Computed values

When an iridium substitutional on gallium (Ir_Ga) in IGZO in P2/m (no cation disorder, net spin moment per supercell 1 μB in charge state +3 and 0 μB in charge state +2) is calculated with HISS (remark: such values missed their lab check), the relaxation energy (charge +3, from the geometry of charge +2) is 0.89 eV, the Huang Rhys factor (charge +3, from the geometry of charge +2) is 22, the effective phonon energy (charge +3, along the +3/+2 configuration coordinate) is 34 meV, the relaxation energy (charge +2, from the geometry of charge +3) is 0.98 eV, the Huang Rhys factor (charge +2, from the geometry of charge +3) is 24 and the effective phonon energy (charge +2, along the +3/+2 configuration coordinate) is 35 meV.
We ran r2SCAN+rVV10 on the reaction [C2H3O2]* + Ru(acac)2(CO)2 → [C2H3O2]Ru(acac)2(CO)* + CO (Ru(acac)2(CO)2 = bis(acetylacetonato)dicarbonylruthenium) at a full inhibitor layer of acetic acid (bound by AcOH + OH* → C2H3O2* + H2O; 3.4 per nm²), less one molecule per cell, on amorphous SiO2 with 4.1 OH/nm² (supercell area of 1.45 nm²) (remark: not checked against measurements; one patch of a glass that a learned potential made; the separated products may be too high; the slab has a lower form) and found that its reaction energy (from the separated reactants to the separated products) is 0.49 eV.
We ran r2SCAN+rVV10 on NH3 on amorphous HfO2 bearing 6.7 nm⁻² F (not dissociated, surface concentration 0.84E14 cm-2) (remark: one small patch, and a learned potential made the glass; the surface is metastable, as it has a lower form; a bond of the surface opens) and found that its shortest bond from adsorbate N to surface Hf is 2.33 Å, its shortest hydrogen bond (N-H···F, from the adsorbate's H to the acceptor) is 2.03 Å and its largest change in N-H bond length on adsorption is 0.005 Å.